r²SCAN gives HgGe2S2 (R-3m, #166) a r2SCAN-calculated gap in the absence of spin-orbit effects of 0.31 eV.
r²SCAN gives TlGa2PaCl8 (P2/m, #10) a r2SCAN-calculated gap in the absence of spin-orbit effects of 1.17 eV.
r²SCAN predicts that Cs2YAcS4 (P2/m) has a r2SCAN-calculated gap in the absence of spin-orbit effects of 2.68 eV.
r²SCAN gives Ba6P2NF3 (C2/m, #12) a r2SCAN-calculated gap in the absence of spin-orbit effects of 1.25 eV.
r²SCAN gives Pa(SeO3)2F (C2/c) a r2SCAN-calculated gap in the absence of spin-orbit effects of 3.06 eV.
r²SCAN gives KTl2InBr6 (R-3, #148) a r2SCAN-calculated gap in the absence of spin-orbit effects of 3.14 eV.
r²SCAN predicts that Ag6Ge2O7 (P21, #4) has a r2SCAN-calculated gap in the absence of spin-orbit effects of 0.28 eV.
r²SCAN predicts that TlPbBr3 (R3c, #161) has a r2SCAN-calculated gap in the absence of spin-orbit effects of 3.02 eV.